Mn3IrP (P-4m2)
functional: HSE06
calculated bandgap energy: 0.00 eV